Task: estimate the PBEsol result for the band of the antisymmetric C-H stretch of CH2 bonded to two C (one mode per cell) at the reacting site before the step O-H* + O-Ru(EtCp)* → (O)2Ru* + EtCpH (earlier: Ru(EtCp)(dmpd) binds at O-H and loses dmpd as Hdmpd; dmpd = 2,4-dimethylpentadienyl) on amorphous SiO2 surface with 4.1 OH groups per nm² (lateral cell size 1.5 nm²) (remark: one small patch, and a learned potential made the glass).
Answer: average length of the bonds undergoing the stretching vibration 1.106 angstrom